{"formula": "K3GaO3", "sg": "C2/m, No. 12", "case": "H interstitial (H_i)", "xc": "the study of a defect (r2SCAN, against HSE06's band edges)", "E_f(defect) at EF = (EV + EC)/2 for the most favorable chemical potentials [eV]": 0.49}
{"formula": "KAs4O6I", "sg": "P6/mmm", "xc": "HSE", "calculated Eg (direct) [eV]": 4.12}